DFT results

Formula & Symmetry & Functional & Remark & Average volume per atom [Å³/atom] \\
\hline
tetragonal Cs4In4PoTe3 & I4mm, no. 107 & r2SCAN meta-GGA & - & 44.6 \\
rhombohedral CsNbBr6 (cesium hexabromoniobate(V)) & R-3m, no. 166 & r2SCAN meta-GGA & - & 38.8 \\
Ti2SSeTe2 & P3m1 & rVV10 & - & 24.6 \\
Ca6HfS8 & Fm-3m & r2SCAN meta-GGA & - & 24.0 \\
orthorhombic NbRu2Mo3 & Amm2, no. 38 & HSE06 hybrid DFT & - & 15.2 \\
Mg4BiSbN6 & Cm & DFT (PBEsol) & - & 14.0 \\
orthorhombic ordered Na0.25Li1.75O & Imm2, no. 44 & MACE-MPA-0+D3(BJ) (machine-learned potential) & - & 10.0 \\
Ca2Y4PtAu5 & I4/mmm & PET-MAD-S 1.6 (machine-learned potential) & - & 23.1 \\
orthorhombic ordered Cd0.25Mg0.5Zn0.25Se0.25Te0.75 & Amm2, no. 38 & r2SCAN meta-GGA & - & 31.0 \\
monoclinic LiReCl6 & C2/m, no. 12 & BEEF-vdW & - & 26.5 \\
tetragonal Cs2RuBrCl5 & I4mm, no. 107 & r2SCAN meta-GGA & - & 31.1 \\
Be3CdS3Se & R3m & PET-MAD-S 1.6+D3(BJ) (machine-learned potential) & - & 17.1 \\
cubic Tl4As3Bi & P-43m, no. 215 & HSE06 hybrid DFT & - & 32.9 \\
orthorhombic MoAu5 & Cmmm, no. 65 & DFT (PBEsol) & not the ground state & 16.8 \\
TaVCrRu & P4mm & HSEsol & - & 13.5 \\
cubic ScPtRhIn & F-43m, no. 216 & HSE12 & - & 16.8 \\